{"formula": "pair of neutral Cr and Rh atoms in vacuum", "case": "lowest state found, impact parameter b = 0, vs. Ecm", "xc": "scalar-relativistic ωB97M-V", "remark": "not checked against measurements", "distance of closest approach at 1000 eV [angstrom]": 0.597, "distance of closest approach at 3000 eV [angstrom]": 0.4157}
{"formula": "pair of neutral Mg and Ru atoms in vacuum", "case": "lowest state found, impact parameter b = 0, vs. Ecm", "xc": "scalar-relativistic ωB97M-V", "remark": "not checked against measurements", "distance of closest approach at 1000 eV [angstrom]": 0.504, "distance of closest approach at 3000 eV [angstrom]": 0.3347}
{"formula": "pair of neutral N and Sb atoms in vacuum", "case": "lowest state found, impact parameter b = 0, vs. Ecm", "xc": "scalar-relativistic CCSD(T)", "remark": "not checked against measurements", "distance of closest approach at 1 eV [angstrom]": 1.476, "distance of closest approach at 3 eV [angstrom]": 1.426, "distance of closest approach at 10 eV [angstrom]": 1.312, "distance of closest approach at 30 eV [angstrom]": 1.146, "distance of closest approach at 100 eV [angstrom]": 0.899, "distance of closest approach at 300 eV [angstrom]": 0.666}
{"formula": "an isolated pair of neutral Pt and Bi atoms", "case": "lowest electronic state found, head-on collision, by centre-of-mass energy", "xc": "scalar-relativistic r²SCAN", "remark": "not checked against measurements; lacks spin-orbit coupling, which matters here", "distance of closest approach at 1 eV [angstrom]": 1.970, "distance of closest approach at 3 eV [angstrom]": 1.905, "distance of closest approach at 10 eV [angstrom]": 1.765, "distance of closest approach at 30 eV [angstrom]": 1.574, "distance of closest approach at 100 eV [angstrom]": 1.315}
{"formula": "an isolated pair of neutral Mo and Au atoms", "case": "lowest electronic state found, head-on collision, by centre-of-mass energy", "xc": "scalar-relativistic LDA", "remark": "not checked against measurements", "distance of closest approach at 1000 eV [angstrom]": 0.732, "distance of closest approach at 3000 eV [angstrom]": 0.535}
{"formula": "pair of neutral Nb and Pt atoms in vacuum", "case": "lowest state found, impact parameter b = 0, vs. Ecm", "xc": "scalar-relativistic LDA", "remark": "not checked against measurements", "distance of closest approach at 300 eV [angstrom]": 0.954, "distance of closest approach at 1000 eV [angstrom]": 0.723, "distance of closest approach at 3000 eV [angstrom]": 0.529}
{"formula": "pair of neutral Pd and Bi atoms in vacuum", "case": "lowest state found, impact parameter b = 0, vs. Ecm", "xc": "scalar-relativistic PBE0", "remark": "not checked against measurements; lacks spin-orbit coupling, which matters here", "distance of closest approach at 1 eV [angstrom]": 2.044, "distance of closest approach at 3 eV [angstrom]": 1.939, "distance of closest approach at 10 eV [angstrom]": 1.758, "distance of closest approach at 30 eV [angstrom]": 1.540, "distance of closest approach at 100 eV [angstrom]": 1.274}
{"formula": "an isolated pair of neutral Br and Sn atoms", "case": "lowest electronic state found, head-on collision, by centre-of-mass energy", "xc": "scalar-relativistic Hartree-Fock", "remark": "not checked against measurements", "distance of closest approach at 1000 eV [angstrom]": 0.674, "distance of closest approach at 3000 eV [angstrom]": 0.4745}
{"formula": "pair of neutral N and Ca atoms in vacuum", "case": "lowest state found, impact parameter b = 0, vs. Ecm", "xc": "scalar-relativistic MP2", "remark": "not checked against measurements; the basis may hold a barely bound electron too tightly", "distance of closest approach at 300 eV [angstrom]": 0.545}
{"formula": "pair of neutral Zr and Sn atoms in vacuum", "case": "lowest state found, impact parameter b = 0, vs. Ecm", "xc": "scalar-relativistic MP2", "remark": "not checked against measurements; less sure, as one determinant describes the pair poorly", "distance of closest approach at 3 eV [angstrom]": 1.968, "distance of closest approach at 10 eV [angstrom]": 1.765, "distance of closest approach at 3000 eV [angstrom]": 0.4939}
{"formula": "an isolated pair of neutral Sr and Cd atoms", "case": "lowest electronic state found, head-on collision, by centre-of-mass energy", "xc": "scalar-relativistic PBE0", "remark": "not checked against measurements", "distance of closest approach at 1000 eV [angstrom]": 0.683, "distance of closest approach at 3000 eV [angstrom]": 0.4805}
{"formula": "pair of neutral Li and Y atoms in vacuum", "case": "lowest state found, impact parameter b = 0, vs. Ecm", "xc": "scalar-relativistic PBE0", "remark": "not checked against measurements", "distance of closest approach at 1000 eV [angstrom]": 0.3068, "distance of closest approach at 3000 eV [angstrom]": 0.1764}
{"formula": "an isolated pair of neutral Na and Ru atoms", "case": "lowest electronic state found, head-on collision, by centre-of-mass energy", "xc": "scalar-relativistic LDA", "remark": "not checked against measurements", "distance of closest approach at 1000 eV [angstrom]": 0.4916, "distance of closest approach at 3000 eV [angstrom]": 0.3236}
{"formula": "pair of neutral Hf and Re atoms in vacuum", "case": "lowest state found, impact parameter b = 0, vs. Ecm", "xc": "scalar-relativistic LDA", "remark": "not checked against measurements; lacks spin-orbit coupling, which matters here", "distance of closest approach at 1 eV [angstrom]": 1.674, "distance of closest approach at 3 eV [angstrom]": 1.631, "distance of closest approach at 10 eV [angstrom]": 1.530, "distance of closest approach at 30 eV [angstrom]": 1.384, "distance of closest approach at 100 eV [angstrom]": 1.176}
{"formula": "pair of neutral P and Cs atoms in vacuum", "case": "lowest state found, impact parameter b = 0, vs. Ecm", "xc": "scalar-relativistic PBE0", "remark": "not checked against measurements", "distance of closest approach at 1000 eV [angstrom]": 0.576, "distance of closest approach at 3000 eV [angstrom]": 0.3863}
{"formula": "an isolated pair of neutral V and Cr atoms", "case": "lowest electronic state found, head-on collision, by centre-of-mass energy", "xc": "scalar-relativistic LDA", "remark": "not checked against measurements", "distance of closest approach at 1 eV [angstrom]": 1.305, "distance of closest approach at 3 eV [angstrom]": 1.268, "distance of closest approach at 10 eV [angstrom]": 1.185, "distance of closest approach at 30 eV [angstrom]": 1.056, "distance of closest approach at 100 eV [angstrom]": 0.864, "distance of closest approach at 300 eV [angstrom]": 0.685}